## polar orthorhombic ZrO2 (space group 29) with cation-site Nd at 6.25% and compensating O vacancies on 1.56% of the O sublattice, stress-free, one Zr30Nd2O63 SQS, monodomain, 1 = long axis, 3 = polarization direction with fluorite as the nonpolar reference
LDA results
remark: not checked against measurements
d33: -4.2 pm/V
d31: 0.2 pm/V
d32: -3.4 pm/V
d15: -1.7 pm/V
d24: 9.5 pm/V
effective piezoelectric coefficient d33,f of a clamped film along c: -5.34 pm/V

## Te-substituted Pca2₁ ZrO2, 12.5% of cation sites, stress-free, one Zr28Te4O64 SQS, monodomain, 1 = long axis, 3 = polarization direction with fluorite as the nonpolar reference
r2SCAN results
remark: not checked against measurements
d33: -0.2 pm/V
d31: -4.8 pm/V
d32: -1.6 pm/V
d15: -7.0 pm/V
d24: 9.2 pm/V
effective piezoelectric coefficient d33,f of a clamped film along c: -2.13 pm/V

## Hf-substituted wurtzite ZnO (cation-site fraction 2.08%) with compensating cation vacancies (cation-site fraction 2.08%), cell and ions relaxed to zero stress, one Zn46HfO48 SQS cell, single ferroelectric domain
HSE06 results
remark: the same calculation in r2SCAN+rVV10 missed its lab check
d33: 12.3 pm/V
d31: -5.2 pm/V
d15: -9.6 pm/V
effective piezoelectric coefficient d33,f of a clamped film along c: 7.02 pm/V

## In-substituted wurtzite Zn0.67Mg0.33O (cation-site fraction 8.33%) with compensating cation vacancies (cation-site fraction 4.17%), cell and ions relaxed to zero stress, one Zn26Mg16In4O48 SQS cell, single ferroelectric domain
PBEsol results
remark: the same calculation in r2SCAN+rVV10 missed its lab check
d33: 56.1 pm/V
d31: -19.1 pm/V
d15: -8.5 pm/V
effective piezoelectric coefficient d33,f of a clamped film along c: 22.52 pm/V

## orthorhombic Pca2_1 Hf0.5Zr0.5O2 with Y and Ce on 12.5% and 6.25% of the cation sites and compensating V_O on 3.12% of the O sites, stress-free, one Hf13Zr13Y4Ce2O62 SQS, monodomain, 1 = long axis, 3 = polarization direction with fluorite as the nonpolar reference
r²SCAN+rVV10 results
remark: not checked against measurements; the polar phase is strongly distorted; a more distorted form of the stress-free polar phase is lower; functionals disagree widely
d33: -1.6 pm/V
effective piezoelectric coefficient d33,f of a clamped film along c: -1.40 pm/V

## Al0.67Sc0.33N (wurtzite), Zn content 4.17% and Si content 4.17% of cation sites, cell and ions relaxed to zero stress, one Al28Sc16Si2Zn2N48 SQS cell, single ferroelectric domain
LDA results
remark: the same calculation in r2SCAN+rVV10 missed its lab check
d33: 32.6 pm/V
d31: -11.7 pm/V
d15: -2.9 pm/V
effective piezoelectric coefficient d33,f of a clamped film along c: 15.00 pm/V

## Ce-substituted Pca2₁ ZrO2, 9.38% of cation sites, stress-free, one Zr29Ce3O64 SQS, monodomain, 1 = long axis, 3 = polarization direction with fluorite as the nonpolar reference
PBEsol results
remark: not checked against measurements
d33: -3.2 pm/V
d31: -1.7 pm/V
d32: -2.8 pm/V
d15: -2.4 pm/V
d24: 10.4 pm/V
effective piezoelectric coefficient d33,f of a clamped film along c: -4.75 pm/V

## Be-doped wurtzite Al0.75Sc0.25N with 12.5% cation substitution and compensating N vacancies on 4.17% of N sites, cell and ions relaxed to zero stress, one Al30Sc12Be6N46 SQS cell, single ferroelectric domain
PBEsol results
remark: the same calculation in r2SCAN+rVV10 missed its lab check; functionals disagree widely
d33: 25.1 pm/V
effective piezoelectric coefficient d33,f of a clamped film along c: 13.58 pm/V

## wurtzite GaN with La on 16.7% of the cation sites, stress-free, one quasi-random Ga40La8N48 cell, single domain
r²SCAN+rVV10 results
remark: this method missed its lab check
d33: 5.1 pm/V
d31: -2.7 pm/V
d15: -7.2 pm/V
effective piezoelectric coefficient d33,f of a clamped film along c: 3.17 pm/V

## AlN (wurtzite), Zn content 8.33% and V content 4.17% of cation sites, cell and ions relaxed to zero stress, one Al42Zn4V2N48 SQS cell, single ferroelectric domain
PBEsol results
remark: the same calculation in r2SCAN+rVV10 missed its lab check
d33: 6.2 pm/V
d31: -2.6 pm/V
d15: -3.1 pm/V
effective piezoelectric coefficient d33,f of a clamped film along c: 4.52 pm/V

## Lu-doped wurtzite Ga0.75Sc0.25N with Lu on 2.08% of cation sites, cell and ions relaxed to zero stress, one Ga35Sc12LuN48 SQS cell, single ferroelectric domain
HSE06 results
remark: the same calculation in r2SCAN+rVV10 missed its lab check
d33: 8.9 pm/V
d31: -3.5 pm/V
d15: -3.2 pm/V
effective piezoelectric coefficient d33,f of a clamped film along c: 5.72 pm/V

## wurtzite AlN with Er on 4.17% of the cation sites, stress-free, one quasi-random Al46Er2N48 cell, single domain
LDA results
remark: the same calculation in r2SCAN+rVV10 missed its lab check
d33: 7.0 pm/V
d31: -2.9 pm/V
d15: -3.5 pm/V
effective piezoelectric coefficient d33,f of a clamped film along c: 5.00 pm/V

## cation-codoped polar orthorhombic Hf0.5Zr0.5O2 containing Gd (12.5% of cation sites) and Ta (12.5% of cation sites), stress-free, one Hf12Zr12Gd4Ta4O64 SQS, monodomain, 1 = long axis, 3 = polarization direction with fluorite as the nonpolar reference
LDA results
remark: not checked against measurements
d33: -3.9 pm/V
d31: -1.6 pm/V
d32: -2.1 pm/V
d15: -2.0 pm/V
d24: 9.4 pm/V
effective piezoelectric coefficient d33,f of a clamped film along c: -5.27 pm/V

## polar orthorhombic ZrO2 (space group 29) with cation-site Ca at 9.38% and compensating O vacancies on 4.69% of the O sublattice, stress-free, one Zr29Ca3O61 SQS, monodomain, 1 = long axis, 3 = polarization direction with fluorite as the nonpolar reference
HSE06 results
remark: not checked against measurements; the polar phase is strongly distorted; uncertain, as one strain is very soft; functionals disagree widely
d33: 14.5 pm/V

## orthorhombic Pca2_1 Hf0.5Zr0.5O2 with Gd and Ti on 12.5% and 6.25% of the cation sites and compensating V_O on 3.12% of the O sites, stress-free, one Hf13Zr13Gd4Ti2O62 SQS, monodomain, 1 = long axis, 3 = polarization direction with fluorite as the nonpolar reference
LDA results
remark: not checked against measurements; the polar phase is strongly distorted
d33: -1.7 pm/V
d31: 0.0 pm/V
d32: -0.9 pm/V
d15: 1.1 pm/V
d24: 10.6 pm/V
effective piezoelectric coefficient d33,f of a clamped film along c: -2.05 pm/V

## wurtzite Ga0.75Sc0.25N with Al on 16.7% of the cation sites, stress-free, one quasi-random Ga28Sc12Al8N48 cell, single domain
PBEsol results
remark: the same calculation in r2SCAN+rVV10 missed its lab check
d33: 10.6 pm/V
d31: -4.2 pm/V
d15: -3.4 pm/V
effective piezoelectric coefficient d33,f of a clamped film along c: 6.63 pm/V

## Hf-substituted wurtzite AlN (cation-site fraction 12.5%) with compensating cation vacancies (cation-site fraction 4.17%), cell and ions relaxed to zero stress, one Al40Hf6N48 SQS cell, single ferroelectric domain
r2SCAN results
remark: the same calculation in r2SCAN+rVV10 missed its lab check
d33: 12.1 pm/V
d31: -4.0 pm/V
d15: -2.2 pm/V
effective piezoelectric coefficient d33,f of a clamped film along c: 8.69 pm/V

## Mg-doped wurtzite ZnO with Mg on 25% of cation sites, cell and ions relaxed to zero stress, one Zn36Mg12O48 SQS cell, single ferroelectric domain
r2SCAN results
remark: the same calculation in r2SCAN+rVV10 missed its lab check
d33: 13.2 pm/V
d31: -6.2 pm/V
d15: -11.2 pm/V
effective piezoelectric coefficient d33,f of a clamped film along c: 6.63 pm/V

## wurtzite ZnO with Na on 25% of the cation sites and Ga on 25% of the cation sites, stress-free, one quasi-random Zn24Na12Ga12O48 cell, single domain
r2SCAN results
remark: the same calculation in r2SCAN+rVV10 missed its lab check; the gap is narrow, which makes responses unsure
d33: 15.6 pm/V
d31: -7.3 pm/V
d15: -11.7 pm/V
effective piezoelectric coefficient d33,f of a clamped film along c: 7.82 pm/V

## Zr-substituted Pca2₁ HfO2, 50% of cation sites, stress-free, one Hf16Zr16O64 SQS, monodomain, 1 = long axis, 3 = polarization direction with fluorite as the nonpolar reference
LDA results
remark: not checked against measurements
d33: -3.0 pm/V
d31: -1.1 pm/V
d32: -2.3 pm/V
d15: -1.8 pm/V
d24: 8.1 pm/V
effective piezoelectric coefficient d33,f of a clamped film along c: -4.16 pm/V

## AlN (wurtzite), Ga content 16.7% and Lu content 16.7% of cation sites, cell and ions relaxed to zero stress, one Al32Ga8Lu8N48 SQS cell, single ferroelectric domain
r2SCAN results
remark: the same calculation in r2SCAN+rVV10 missed its lab check
d33: 8.2 pm/V
d31: -3.3 pm/V
d15: -3.1 pm/V
effective piezoelectric coefficient d33,f of a clamped film along c: 5.52 pm/V

## Al-doped polar orthorhombic (Pca2_1) HfO2 with Al on 6.25% of cation sites, compensating vacancies on 1.56% and uncompensated vacancies on 3.12% of the O sites, stress-free, one Hf30Al2O61 SQS, monodomain, 1 = long axis, 3 = polarization direction with fluorite as the nonpolar reference
r2SCAN results
remark: not checked against measurements
d33: -1.5 pm/V
d31: -2.6 pm/V
d32: -1.2 pm/V
d15: -2.8 pm/V
d24: 10.3 pm/V
effective piezoelectric coefficient d33,f of a clamped film along c: -2.68 pm/V

## polar orthorhombic (Pca21) HfO2 with N on 3.12% of the anion sites and F on 3.12% of the anion sites, stress-free, Hf32O60N2F2 cell, single domain, axis 1 the long one and 3 along the polarization as counted from fluorite
PBEsol results
remark: not checked against measurements
d33: -1.2 pm/V
d31: -2.6 pm/V
d32: -1.9 pm/V
d15: -2.6 pm/V
d24: 7.0 pm/V
effective piezoelectric coefficient d33,f of a clamped film along c: -2.64 pm/V

## AlN (wurtzite), In content 12.5% and Y content 12.5% of cation sites, cell and ions relaxed to zero stress, one Al36In6Y6N48 SQS cell, single ferroelectric domain
r2SCAN results
remark: the same calculation in r2SCAN+rVV10 missed its lab check
d33: 8.5 pm/V
d31: -3.7 pm/V
d15: -4.2 pm/V
effective piezoelectric coefficient d33,f of a clamped film along c: 5.66 pm/V